Calculated properties

According to HSE06 on r2SCAN geometries, an H atom (neighbours In at 1.92 Å (which has 5 O), In at 1.97 Å (5 O); nearest O at 2.69 and 2.74 Å) at interstitial H (charge -1; as H on metal; nearest metals In at 1.9 Å, In at 2.0 Å, Zn at 3.3 Å, Zn at 3.3 Å and Ga at 3.3 Å) in amorphous InGaZnO4 (a-InGaZnO4) (remark: such values missed their lab check, which had only other elements; a learned potential made the glass; usually not the lowest form at this charge) has a ²H NMR quadrupolar coupling parameter C_Q of 0.053 MHz and a ηQ of 0.23.